First-principles data

Calculations on HfO2:Ca (Pca2₁, 6.25% cation-site substitution, 3.12% of O sites vacant for charge balance) ((111) film, εxx = εyy = +2%, single SQS cell (Hf30Ca2O62)) with r²SCAN+rVV10 (remark: not checked against measurements) yield a one third of the trace of the static dielectric tensor at fixed strain of 23.7, a static relative permittivity εr along the film normal at constant strain of 23.4, an average ion-clamped dielectric constant ε∞ of 4.60, a static dielectric constant along the long a axis at fixed strain of 20.5, a low-frequency dielectric constant along [010], clamped cell of 24.4 and a static dielectric constant along the polar c axis at fixed strain of 26.2.
With DFT-LDA, we obtain for the perovskite phase of BaTiO3 ((110) film at +2% biaxial strain, space group Cm, pseudocubic axes a ≤ b, single domain at 0 K and fixed strain) (remark: the same calculation in r2SCAN+rVV10 missed its lab check; the cell is polar, so this may be a frozen ferroelectric's response) a mean static dielectric constant ε0 of 52.2, a static dielectric constant εs normal to the film plane of 63.8, a static dielectric constant along a of 59.8, a total (electronic + ionic) dielectric constant along b of 59.7 and an εc(0) of 37.0.
With r2SCAN meta-GGA, we obtain for HfO2 with the tetragonal P42/nmc structure (in-plane lattice fixed to the polar phase's (101) plane at +2% biaxial strain, most stable orientation of this phase) (remark: the same calculation in r2SCAN+rVV10 missed its lab check; the tetragonal cell is distorted, and is tetragonal only on average) a one third of the trace of the static dielectric tensor at fixed strain of 33.2, a static permittivity normal to the film at fixed strain, with its fourfold axis at about 45° to the film's normal of 29.9, a lowest principal low-frequency permittivity at constant strain, electronic plus ionic of 18.0, a middle eigenvalue of the static dielectric tensor at fixed strain of 37.2 and a largest principal static relative permittivity ε^S of 44.5.
With r2SCAN meta-GGA, we obtain for 6.25 cat.% Y-doped ZrO2 in the m-phase (P21/c) with 1.56% of its O sites vacant for charge balance and the dopants progressively filling adjoining cation layers perpendicular to the b direction of the ferroelectric cell (Zr30Y2O63 supercell, zero stress) a one third of the trace of the static dielectric tensor at fixed strain of 19.9, an average ion-clamped dielectric constant ε∞ of 4.77, a lowest principal low-frequency permittivity at constant strain, electronic plus ionic of 16.6, a middle eigenvalue of the static dielectric tensor at fixed strain of 20.9 and a largest principal static relative permittivity ε^S of 22.2.
With DFT-LDA, we obtain for t-phase ZrO2 (space group P42/nmc) with 6.25 cation% Si (coherent with the (001) plane of the polar phase at +2% biaxial strain, in its own most stable orientation, one SQS supercell (Zr30Si2O64)) (remark: the same calculation in r2SCAN+rVV10 missed its lab check; the tetragonal cell is distorted, and is tetragonal only on average) a one third of the trace of the static dielectric tensor at fixed strain of 23.7, a static permittivity normal to the film at fixed strain, with its fourfold axis in the film's plane of 26.0, a lowest principal low-frequency permittivity at constant strain, electronic plus ionic of 19.5, a middle eigenvalue of the static dielectric tensor at fixed strain of 25.0 and a largest principal static relative permittivity ε^S of 26.6.
With DFT-LDA, we obtain for perovskite SrTiO3 with 1 Al_Ti and 1 Nb_Ti substitutions in 8 formula units (most stable configuration found, fully relaxed, Pm symmetry, pseudocubic a ≤ b ≤ c, clamped single-domain values at 0 K) (remark: the same calculation in r2SCAN+rVV10 missed its lab check; functionals disagree over twofold along one direction; the cell is polar, so this may be a frozen ferroelectric's response; omits the quantum motion that keeps real SrTiO3 non-polar) a mean static dielectric constant ε0 of 175, a static dielectric constant along a of 168, a total (electronic + ionic) dielectric constant along b of 170 and an εc(0) of 187.
With DFT-LDA, we obtain for P21/c Hf0.5Zr0.5O2 with 6.25% of the cations replaced by Ce (coherent with the (111) plane of the polar phase at +2% biaxial strain, in its own most stable orientation, one SQS supercell (Hf15Zr15Ce2O64)) (remark: not checked against measurements) a one third of the trace of the static dielectric tensor at fixed strain of 20.7, a zero-frequency out-of-plane permittivity, strain-clamped, with long axis roughly 55° and twofold axis roughly 55° from the film normal and the normal in the obtuse monoclinic angle of 21.3, an average ion-clamped dielectric constant ε∞ of 5.47, a lowest principal low-frequency permittivity at constant strain, electronic plus ionic of 17.8, a middle eigenvalue of the static dielectric tensor at fixed strain of 21.5 and a largest principal static relative permittivity ε^S of 22.8.
Calculations on W-substituted orthorhombic Pca2_1 Hf0.5Zr0.5O2 (W on 6.25% of cation sites) compensated by vacancies on 3.12% of cation sites (zero external stress, random alloy modelled by one Zr15Hf14W2O64 SQS) with HSE06 hybrid DFT yield a one third of the trace of the static dielectric tensor at fixed strain of 25.1, a static dielectric constant along the long a axis at fixed strain of 21.4, a low-frequency dielectric constant along [010], clamped cell of 25.6 and a static dielectric constant along the polar c axis at fixed strain of 28.3.
Calculations on tetragonal (P42/nmc) Hf0.5Zr0.5O2 with La on 12.5% of the cation sites and W on 6.25% of the cation sites (stress-free, one quasi-random Hf13Zr13La4W2O64 cell) with r²SCAN+rVV10 (remark: this method missed its lab check; the tetragonal cell is distorted, and is tetragonal only on average) yield a one third of the trace of the static dielectric tensor at fixed strain of 33.0, a lowest principal low-frequency permittivity at constant strain, electronic plus ionic of 22.1, a middle eigenvalue of the static dielectric tensor at fixed strain of 33.9 and a largest principal static relative permittivity ε^S of 43.0.
With DFT (PBEsol), we obtain for rutile TiO2 with 2 Ga for Ti and 2 interstitial Li in 8 formula units (lowest arrangement found, stress-free, space group C2, the ideal rutile cell's axes a ≤ b, single domain at 0 K and fixed strain) (remark: the same calculation in r2SCAN+rVV10 missed its lab check; functionals give different forms of the rutile cell; undoped rutile TiO2 comes out much too soft) a mean static dielectric constant ε0 of 32.2, a static dielectric constant along a of 26.3, a total (electronic + ionic) dielectric constant along b of 23.3 and an εc(0) of 46.9.
With r2SCAN meta-GGA, we obtain for tetragonal (P42/nmc) Hf0.5Zr0.5O2 with Gd on 6.25% of the cation sites and F on 3.12% of the anion sites (stress-free, one quasi-random Hf15Zr15Gd2O62F2 cell) (remark: the same calculation in r2SCAN+rVV10 missed its lab check; the tetragonal cell is distorted, and is tetragonal only on average) a one third of the trace of the static dielectric tensor at fixed strain of 38.0, a lowest principal low-frequency permittivity at constant strain, electronic plus ionic of 20.3, a middle eigenvalue of the static dielectric tensor at fixed strain of 38.3 and a largest principal static relative permittivity ε^S of 55.4.
Calculations on Hf0.5Zr0.5O2:Ga (Pca2₁, 6.25% cation-site substitution, 1.56% of O sites vacant for charge balance) ((111) film, εxx = εyy = +2%, single SQS cell (Hf15Zr15Ga2O63)) with r²SCAN+rVV10 (remark: not checked against measurements) yield a one third of the trace of the static dielectric tensor at fixed strain of 26.6, a static relative permittivity εr along the film normal at constant strain of 27.0, an average ion-clamped dielectric constant ε∞ of 4.82, a static dielectric constant along the long a axis at fixed strain of 20.7, a low-frequency dielectric constant along [010], clamped cell of 28.2 and a static dielectric constant along the polar c axis at fixed strain of 30.8.
Calculations on monoclinic P21/c ZrO2 with 3.12% cation-site Zn doping and 1.56% of O sites vacant for charge compensation (coherent with the (001) plane of the polar phase at -2% biaxial strain, in its own most stable orientation, one SQS supercell (Zr31ZnO63)) with DFT-LDA (remark: not checked against measurements) yield a one third of the trace of the static dielectric tensor at fixed strain of 18.5, a static permittivity normal to the film at fixed strain, with its long axis along the film's normal and its twofold axis in the film's plane of 15.8, an average ion-clamped dielectric constant ε∞ of 5.29, a lowest principal low-frequency permittivity at constant strain, electronic plus ionic of 15.6, a middle eigenvalue of the static dielectric tensor at fixed strain of 19.3 and a largest principal static relative permittivity ε^S of 20.5.
Calculations on t-phase Hf0.5Zr0.5O2 (space group P42/nmc) with 6.25 cation% Si (coherent with the (111) plane of the polar phase at -1% biaxial strain, in its own most stable orientation, one SQS supercell (Hf15Zr15Si2O64)) with DFT-LDA (remark: the same calculation in r2SCAN+rVV10 missed its lab check; the tetragonal cell is distorted, and is tetragonal only on average) yield a one third of the trace of the static dielectric tensor at fixed strain of 36.6, a static permittivity normal to the film at fixed strain, with its fourfold axis at about 55° to the film's normal of 43.1, a lowest principal low-frequency permittivity at constant strain, electronic plus ionic of 20.1, a middle eigenvalue of the static dielectric tensor at fixed strain of 35.6 and a largest principal static relative permittivity ε^S of 54.0.
Calculations on t-phase ZrO2 (space group P42/nmc) with 6.25 cation% Ti (coherent with the (111) plane of the polar phase at +3% biaxial strain, in its own most stable orientation, one SQS supercell (Zr30Ti2O64)) with DFT (PBEsol) (remark: the same calculation in r2SCAN+rVV10 missed its lab check; the tetragonal cell is distorted, and is tetragonal only on average) yield a one third of the trace of the static dielectric tensor at fixed strain of 47.3, a static permittivity normal to the film at fixed strain, with its fourfold axis at about 55° to the film's normal of 30.6, a lowest principal low-frequency permittivity at constant strain, electronic plus ionic of 20.0, a middle eigenvalue of the static dielectric tensor at fixed strain of 36.8 and a largest principal static relative permittivity ε^S of 85.1.
With DFT (PBEsol), we obtain for P21/c Hf0.5Zr0.5O2 with 6.25% of the cations replaced by Ti (coherent with the (001) plane of the polar phase at +2% biaxial strain, in its own most stable orientation, one SQS supercell (Hf15Zr15Ti2O64)) (remark: not checked against measurements) a one third of the trace of the static dielectric tensor at fixed strain of 20.5, an εr,⊥ (static, clamped), long axis and twofold axis in the film's plane of 23.9, an average ion-clamped dielectric constant ε∞ of 5.24, a lowest principal low-frequency permittivity at constant strain, electronic plus ionic of 16.8, a middle eigenvalue of the static dielectric tensor at fixed strain of 20.7 and a largest principal static relative permittivity ε^S of 23.9.